compound; space group; case; experiment; method; remark; result
Cu2Al2S2TeSe; Cm; lattice parameters set to Sc2Cu2S2TeSe values; -; HSE06; -; calculated energy band gap 1.37 eV
SnIn2MgN4; I-42m; -; -; PET-OMat-S (machine-learned potential); without LO-TO splitting; highest Γ-point phonon frequency 591 cm⁻¹
Al2Mg2Te4Se; P-3m1; uniaxially strained by -0.5% along [1-100]; -; HSE06+D3; without LO-TO splitting; highest Γ-point phonon frequency 421 cm⁻¹
InSc2N3; I4/mmm; biaxially strained by +2.25% in the (001) plane; -; PBEsol; -; calculated minimum direct band gap 0.538 eV
Pt3RhIr2Ti2; Fmmm; -; -; r2SCAN; -; average nearest-neighbor distance around Rh (CN = 12) 2.740 Å
RhCoTa; C2/m; -1.5% (001) biaxial strain, out-of-plane dimension fixed; -; HSE06; -; calculated energy band gap 0.00 eV
Ga2PtLi; Fm-3m; lattice parameters set to LiPtAl2 values; -; r2SCAN+rVV10; -; "D(E) averaged from about 0.2 eV below to about 0.2 eV above EF 0.226 states/eV per atom; average electron speed at the Fermi level 10.88 10⁵ m/s"
L21 SnNi2Zr; -; -; -; LAK; -; "D(E) averaged from about 0.2 eV below to about 0.2 eV above EF 0.565 states/eV per atom; average electron speed at the Fermi level 3.682 10⁵ m/s"
barium monoxide (BaO); P42/mnm; -; BaO (rock-salt, Fm-3m): electronic permittivity 3.8, refractive index 1.98 (at 589 nm); PBEsol; -; "lowest ω_opt(Γ) (< 0 if imaginary) 29.36 cm⁻¹; orientationally averaged electronic relative permittivity εr,∞ 3.606; long-wavelength index of refraction (isotropic average) 1.899"
TiCs2IBr4Cl; I4mm; -; -; PET-OMAD-S+D3(BJ) (machine-learned potential); -; E_form -1.79 eV/atom
TiRh3; Pm-3m; -; -; vdW-DF3-opt2; -; "D(E) averaged from about 0.2 eV below to about 0.2 eV above EF 0.940 states/eV per atom; average electron speed at the Fermi level 4.025 10⁵ m/s"
In2Sc2Y3N7; I4/mmm; -; -; HSE06; -; calculated minimum direct band gap 1.323 eV
Ga2ScLa; P4/mmm; uniaxially strained by -0.5% along [001]; -; PET-MAD-S 1.6 (machine-learned potential); -; lowest ω_opt(Γ) (< 0 if imaginary) 73.01 cm⁻¹
GaCo4Ti; F-43m; lattice parameters set to LuCo4Ga values; -; LDA; -; net magnetization 0.24 Bohr magnetons per atom
Au3AsSe4; I-42m; -; -; LDA; -; cell volume per atom 25.5 Å³ per atom
WV2HfO10; P4; -; -; r2SCAN; -; lowest ω_opt(Γ) (< 0 if imaginary) -32.86 cm⁻¹